DFT results

## ReRu [R$\bar{3}$m]
PBE results
near-Fermi-level density of states (DOS, window half-width ≈ 0.2 eV): 1.014 states/eV per atom
relative total energy (P$\bar{3}$m1 phase taken as zero): 84.22 meV per atom

## Ru5Ni3 [Im-3m]
WC results
near-Fermi-level density of states (DOS, window half-width ≈ 0.2 eV): 1.313 states/eV per atom
spin polarization near E$_{F}$: 20.27 %
largest local magnetic moment (spin contribution): 0.400 μ_B

## MnCoS2 [R-3m], +2% uniaxial strain along [0001]
PBEsol results
near-Fermi-level density of states (DOS, window half-width ≈ 0.2 eV): 0.725 states/eV per atom
mean Fermi speed: 3.059 10⁵ m/s
spin polarization near E$_{F}$: -48.76 %
largest local magnetic moment (spin contribution): 3.784 μ_B
E$_{strained}$ − E$_{unstrained}$: 1.659 meV per atom
σ (uniaxial, tension positive): 2.064 GPa

## VSnTe$_{4}$ [P2/m]
r2SCAN results
remark: not the ground state
near-Fermi-level density of states (DOS, window half-width ≈ 0.2 eV): 0.640 states/eV per atom
spin polarization near E$_{F}$: 24.06 %
largest local magnetic moment (spin contribution): 1.702 μ_B